{"compound": "trigonal ScGe₂SbS₅", "space_group": "No. 156", "method": "DFT (LDA)", "calculated minimum direct energy gap [eV]": 0.724}
{"compound": "tetragonal SnSi₂", "space_group": "No. 119", "method": "r2SCAN+SOC", "calculated minimum direct energy gap [eV]": 0.361}
{"compound": "monoclinic InSc₃O₆", "space_group": "No. 8", "method": "WC", "calculated minimum direct energy gap [eV]": 3.432}
{"compound": "orthorhombic SnGeSe₂", "space_group": "No. 26", "system": "+1% biaxial strain in the (001) plane", "method": "HSE06@PBE", "calculated minimum direct energy gap [eV]": 1.401}
{"compound": "TiSiO4", "space_group": "P2", "system": "-1.5% biaxial strain in the (001) plane", "method": "DFT-HSE06", "calculated minimum direct energy gap [eV]": 5.833}
{"compound": "Ca2BiTaO6", "space_group": "I4/m", "system": "on the lattice of Sr2BiTaO6", "method": "HSE06@PBE", "calculated minimum direct energy gap [eV]": 3.834}
{"compound": "moissanite-6H (carborundum)", "method": "GLLB-SC", "calculated minimum direct energy gap [eV]": 4.443, "measured": "SiC (cubic, F-43m): smallest direct gap = 6.0 eV (300 K)"}
{"compound": "wurtzite SiGe", "space_group": "P63mc", "system": "-1.5% uniaxial strain along [1-100]", "method": "DFT-HSE06", "calculated minimum direct energy gap [eV]": 1.149}
{"compound": "HfZrTiGeO8", "space_group": "I-4", "method": "rSCAN", "calculated minimum direct energy gap [eV]": 3.832}
{"compound": "rhombohedral LaBiAl₂O₆", "space_group": "No. 155", "system": "-0.75% biaxial strain in the (0001) plane", "method": "DFT-PBE", "calculated minimum direct energy gap [eV]": 2.845}
{"compound": "orthorhombic Hf₂ZrTiO₈", "space_group": "No. 25", "method": "vdW-DF2", "calculated minimum direct energy gap [eV]": 2.319}
{"compound": "orthorhombic Pb₂TiSnO₆", "space_group": "No. 25", "method": "MS2", "calculated minimum direct energy gap [eV]": 2.367}